Ca(SCN)$_{2}$ (P$\bar{4}$m2) | r2SCAN | energy of formation: -0.4 eV per atom
AlHS$_{2}$ (Cc) | r2SCAN | energy of formation: -0.8 eV per atom
SrAu (Pm-3m) | r2SCAN | energy of formation: -0.8 eV per atom
La$_{2}$PoO$_{2}$ (I4/mmm) | r2SCAN | energy of formation: -3.2 eV per atom